orthorhombic La8CoNiRh2 [Cmmm, #65]
functional: r2SCAN
formation energy: -0.32 eV per atom